VSnO4 (I41md) was studied in r²SCAN, where its highest spin magnetic moment among all atomic sites equals 0.895 μ_B. Cd substituting for La in rhombohedral LaGaO3 (R-3c) (1 in 8) was studied in r2SCAN+rVV10, where its highest spin magnetic moment among all atomic sites equals 0.070 μ_B. Within HISS, the (0 1 0) surface of monoclinic IrBa3O6 (C2/m) (film thickness 9.0 Å) (remark: not the ground state) is found to have a highest spin magnetic moment among all atomic sites of 1.589 μ_B. The (11-20) surface of rhombohedral MnLa2MgO6 (R-3) (film thickness 11.0 Å) was studied in GGA-PBEsol (remark: doubtful: the result may have an error that comes from the set-up or the analysis), where its highest spin magnetic moment among all atomic sites equals 2.444 μ_B.